{"compound": "LuFe4Ge2 (100) surface", "space_group": "P4_2/mnm", "system": "slab thickness = 10.5 Å", "method": "HSE12", "remark": "doubtful: it includes the strain energy of another functional's geometry", "surface energy per unit area [J m⁻²]": 1.76}
{"compound": "La4PdPSeS", "space_group": "P2/m", "method": "LAK", "DOS near EF (about ±0.4 eV) [states/eV per atom]": 0.623}
{"compound": "Cu2Sn2AsP2Sb", "space_group": "C2", "method": "DFT (PBEsol)", "DOS near EF (about ±0.4 eV) [states/eV per atom]": 0.401, "excess enthalpy over a mechanical mixture of C2 Cu2Sn2P3Sb and C2 Cu2Sn2As3Sb [meV per atom]": -1.270}
{"compound": "Nb2PtAl3", "space_group": "P6_3/mmc", "method": "DFT (r2SCAN)", "DOS near EF (about ±0.4 eV) [states/eV per atom]": 0.391}